Simulation summary

Gd3YAl4O12 (Pm, no. 6) by r2SCAN shifted to the HSE06 gap => static refractive index n(0) 1.90, high-frequency dielectric constant 3.62, optical constant n at 589 nm 1.92, birefringence Δn at long wavelengths 0.023, birefringence at 589 nm 0.024, Abbe's number 67
Cu2BrCl (I-42d) by r2SCAN shifted to the HSE06 gap => static refractive index n(0) 2.06, high-frequency dielectric constant 4.26, optical constant n at 589 nm 2.18, birefringence Δn at long wavelengths 0.002, birefringence at 589 nm 0.001, energy at which direct absorption first reaches 1 per micrometre 2.32 eV
Ca2FeMoO6 (C2/m, no. 12) by r2SCAN+U shifted to the HSE06 gap => static refractive index n(0) 2.61, high-frequency dielectric constant 6.79, optical constant n at 589 nm 1.98, birefringence Δn at long wavelengths 0.381, birefringence at 589 nm 1.028, energy at which direct absorption first reaches 1 per micrometre 1.18 eV
Mn2Ru(CN)6 (P-31m, no. 162) by r2SCAN shifted to the HSE06 gap => static refractive index n(0) 1.97, high-frequency dielectric constant 3.89, optical constant n at 589 nm 2.03, birefringence Δn at long wavelengths 0.223, birefringence at 589 nm 0.248, Abbe's number 25
HfO2 (P42/nmc) by r2SCAN shifted to the HSE06 gap => static refractive index n(0) 2.10, high-frequency dielectric constant 4.42, optical constant n at 589 nm 2.14, birefringence Δn at long wavelengths 0.088, birefringence at 589 nm 0.094, Abbe's number 50; vs lab value: HfO2 (phase not stated): refractive index 1.95 (infrared), electronic permittivity 4 (from refractive index squared)
BiSnBS4 (P21, no. 4) by r2SCAN+rVV10 shifted to the HSE06 gap => static refractive index n(0) 2.83, high-frequency dielectric constant 8.02, optical constant n at 589 nm 3.16, birefringence Δn at long wavelengths 0.279, birefringence at 589 nm 0.398, energy at which direct absorption first reaches 1 per micrometre 2.54 eV
Ba4OSe2S (Imma, no. 74) by r2SCAN+rVV10 shifted to the HSE06 gap => static refractive index n(0) 2.15, high-frequency dielectric constant 4.64, optical constant n at 589 nm 2.27, birefringence Δn at long wavelengths 0.016, birefringence at 589 nm 0.025, energy at which direct absorption first reaches 1 per micrometre 2.90 eV
Na2LiBe2H7 (P-421m, no. 113) by r2SCAN shifted to the HSE06 gap => static refractive index n(0) 1.64, high-frequency dielectric constant 2.69, optical constant n at 589 nm 1.67, birefringence Δn at long wavelengths 0.020, birefringence at 589 nm 0.022, Abbe's number 30